First-principles data

orthorhombic In2Ga3BN6 (#25) by HSE06 hybrid DFT => electron effective mass m* 0.21 m0
NaRhSe2 (R-3m) by HISS => electron effective mass m* 0.31 m0
cubic YAlF6 (#225) by mBEEF => electron effective mass m* 0.64 m0
orthorhombic ordered Cd0.25Zn0.75O (#38) by GGA-PBEsol (remark: doubtful: the gap is so narrow that the bands may be inverted) => electron effective mass m* 0.09 m0
trigonal RbAgHfF6 (#149) by EV93 => electron effective mass m* 0.70 m0
monoclinic ordered Cd0.5Zn0.5SiSbP (#5) by AM05 => electron effective mass m* 0.12 m0
rhombohedral H4PbNCl3 (#146) by mBJ => electron effective mass m* 0.64 m0
monoclinic ordered RbIBr0.5Cl0.5 (#8), 1/1 superlattice by r²SCAN+D3(BJ) => electron effective mass m* 0.92 m0
Mg5S4Se (R3m) by PBEsol+D3 => electron effective mass m* 0.23 m0
monoclinic Rb2LiAgThO4 (#8) by GGA-PBEsol => electron effective mass m* 0.68 m0
tetragonal ordered ZnSe0.25Te0.75 (#121) by DFT-LDA => electron effective mass m* 0.09 m0
ZnInGaTeS3 (P1) by r2SCAN meta-GGA => electron effective mass m* 0.20 m0
orthorhombic ordered Mg0.75Zn0.25S0.5Te0.5 (#25) by OFR2 => electron effective mass m* 0.22 m0
rhombohedral Cd2HfSnO6 (#146) by BEEF-vdW => electron effective mass m* 0.26 m0
trigonal Cd5ZnS5Se (#156) by GGA-PBEsol => electron effective mass m* 0.11 m0
cubic ordered Cs0.5Rb0.5VN2 (#216) by GGA-PBEsol => electron effective mass m* 0.21 m0
orthorhombic K2Pd3Se4 (#69) by r2SCAN meta-GGA => electron effective mass m* 0.60 m0
monoclinic Ag2CS3 (#11) by BEEF-vdW => electron effective mass m* 0.48 m0
In3GaSb4 (I-42m) by HSE06 hybrid DFT => electron effective mass m* 0.02 m0
trigonal Sn2Sb2Te5 (#164) by mBEEF => electron effective mass m* 0.09 m0
Ga4AlAs3Sb2 (R3m) by HISS => electron effective mass m* 0.08 m0
orthorhombic CsRbAsBr5 (#44) by SCAN+rVV10 (remark: doubtful) => electron effective mass m* 0.68 m0
monoclinic HfPt2Se5Te (#8) by DFT-LDA (remark: doubtful) => electron effective mass m* 0.82 m0
cubic Ca4Te3O (#221) by DFT-LDA => electron effective mass m* 0.32 m0